With r2SCAN+rVV10, we obtain for charge-compensated Mo-doped polar orthorhombic HfO2 (Pca2_1) with Mo on 6.25% and vacancies on 3.12% of the cation sites (fully relaxed, one Hf29Mo2O64 special quasirandom structure (SQS), single-domain, x_1 along the long axis and x_3 along P, with P referenced to fluorite) (remark: not checked against measurements) an elastic constant C44 of 87 GPa, an elastic constant C55 of 87 GPa and an elastic constant C66 of 126 GPa.
Calculations on gadolinium-doped Hf0.5Zr0.5O2 in the polar Pca2_1 phase, Gd on 6.25% of cation sites with compensating V_O on 1.56% of O sites ((001) film with εxx = εyy = -1% in the film plane, one quasirandom Hf15Zr15Gd2O63 supercell, monodomain, index 1 for the long axis, index 3 for the polarization direction relative to fluorite) with r2SCAN+rVV10 (remark: not checked against measurements) yield an elastic constant C44 of 88 GPa, an elastic constant C55 of 87 GPa and an elastic constant C66 of 126 GPa.
Calculations on lanthanum-doped ZrO2 in the polar Pca2_1 phase, La on 6.25% of cation sites with compensating V_O on 1.56% of O sites ((001) film with εxx = εyy = +1% in the film plane, one quasirandom Zr30La2O63 supercell, monodomain, index 1 for the long axis, index 3 for the polarization direction relative to fluorite) with r2SCAN+rVV10 (remark: not checked against measurements) yield an elastic constant C44 of 80 GPa, an elastic constant C55 of 68 GPa and an elastic constant C66 of 97 GPa.
With PBEsol, we obtain for erbium-doped Hf0.5Zr0.5O2 in the polar Pca2_1 phase, Er on 6.25% of cation sites with compensating V_O on 1.56% of O sites ((001) film with εxx = εyy = -2% in the film plane, one quasirandom Hf15Zr15Er2O63 supercell, monodomain, index 1 for the long axis, index 3 for the polarization direction relative to fluorite) (remark: not checked against measurements) an elastic constant C44 of 83 GPa, an elastic constant C55 of 86 GPa and an elastic constant C66 of 128 GPa.
With PBEsol, we obtain for polar Pca2₁ HfO2 with cation-site fractions of 3.12% Lu and 3.12% Nb (fully relaxed, one Hf30LuNbO64 special quasirandom structure (SQS), single-domain, x_1 along the long axis and x_3 along P, with P referenced to fluorite) (remark: not checked against measurements) an elastic constant C44 of 90 GPa, an elastic constant C55 of 91 GPa and an elastic constant C66 of 132 GPa.
With LDA, we obtain for polar orthorhombic (Pca21) ZrO2 with Ce on 12.5% of the cation sites ((001) film with εxx = εyy = +2% in the film plane, one quasirandom Zr28Ce4O64 supercell, monodomain, index 1 for the long axis, index 3 for the polarization direction relative to fluorite) (remark: not checked against measurements) an elastic constant C44 of 77 GPa, an elastic constant C55 of 70 GPa and an elastic constant C66 of 96 GPa.
Calculations on polar Pca2₁ ZrO2 with cation-site fractions of 6.25% Gd and 6.25% Ta (fully relaxed, one Zr28Gd2Ta2O64 special quasirandom structure (SQS), single-domain, x_1 along the long axis and x_3 along P, with P referenced to fluorite) with PBEsol (remark: not checked against measurements) yield an elastic constant C44 of 79 GPa, an elastic constant C55 of 81 GPa and an elastic constant C66 of 117 GPa.
Calculations on polar orthorhombic (Pca21) ZrO2 with Gd on 3.12% of the cation sites, Ga on 3.12% of the cation sites and compensating vacancies on 1.56% of the O sites (stress-free, one quasi-random Zr30GdGaO63 cell, single domain, axis 1 the long one and 3 along the polarization as counted from fluorite) with r2SCAN (remark: not checked against measurements) yield an elastic constant C44 of 73 GPa, an elastic constant C55 of 66 GPa and an elastic constant C66 of 104 GPa.